[BEEF-vdW on rev-vdW-DF2 geometries] bare Mo(110), ordered monolayer of the thiol C18H38S (R-SH → RS* + ½ H2, R = octadecyl), 4.09 molecules per nm², 2 per cell (remark: not checked against measurements): average reaction energy per adsorbate (uncoated surface and gas as reference, negative = favourable) = -3.39 eV, substrate work function before coating = 4.80 eV
[rev-vdW-DF2] bare m-HfO₂(1̄11) surface, ordered monolayer of the amine C8H19N (R-NH2 → RNH2*, R = octyl), 4.58 × 10¹⁴ molecules/cm², 2 per cell (remark: not checked against measurements): average reaction energy per adsorbate (uncoated surface and gas as reference, negative = favourable) = -1.62 eV, SAM formation energy per area vs the unfunctionalized surface and gas-phase precursor (favorable when negative) = -7.4 eV/nm²